Mg1 Nb1 Ni2 (space group P4/mmm) was studied in HSEsol, where its bulk modulus equals 144 GPa. Ba2 O6 S1 Sr1 (space group Fm-3m) (P = 3 GPa) was studied in DFT-r2SCAN, where its lowest optical phonon at the zone centre (negative if imaginary) equals 121.3 cm⁻¹, its mean electronic relative permittivity equals 3.859, its long-wavelength refractive index (mean over directions) equals 1.964 and its birefringence (extraordinary less ordinary index) equals 0.000. Within MACE-MPA-0 (machine-learned potential), MgZn4STe4 (space group I-4) is found to have a lowest optical phonon at the zone centre (negative if imaginary) of 59.15 cm⁻¹. lead diselenide (PbSe2) (space group I4/mcm) (uniaxial [100] strain of +1.5%) was studied in sX-LDA, where its volume equals 26.0 Å³/atom. Within DFT-r2SCAN, Al1 Ga1 S3 (space group R3c) (remark: without LO-TO splitting) is found to have a highest zone-center phonon frequency of 394 cm-1. CaRu2GeAs (space group I4mm) was studied in DFT-r2SCAN, where its resistivity from phonons at 300 K (in the basal plane) equals 35.09 μΩ cm, its resistivity from phonons at 300 K (along c) equals 24.06 μΩ cm, its electron-phonon coupling constant λ equals 0.377 and its electrons' mean free path at 300 K equals 5.874 nm. Within DFT-PBEsol, As2 Au1 Li1 (space group C2/m) is found to have a volume of 20.2 Å³/atom. Fe1 In2 Ru1 Sc2 (space group Amm2) (uniaxial [100] strain of +2.4%) was studied in DFT-PBEsol, where its lowest optical phonon at the zone centre (negative if imaginary) equals 107.2 cm⁻¹.